First-principles data

formula; case; method; remark; oxygen-17 quadrupolar coupling C_Q [MHz]
amorphous InGaZnO4; "O atom (bonded to 2 In and 2 Zn; 3.24 Å from the defect) at interstitial H (charge -1; as H on metal; nearest metals Zn at 1.7 Å, Ga at 1.9 Å, In at 3.0 Å, In at 3.3 Å and Zn at 3.4 Å)"; LAK on r²SCAN geometries; "such values missed their lab check; a learned potential made the glass; usually not the lowest form at this charge"; -2.22